crystal  space group  theory  formation energy referenced to the R-3 phases of RbLi2AsCl6 and RbNa2AsCl6 [meV/atom]
RbNaLiAsCl6  No. 146  DFT (PBEsol)  4.507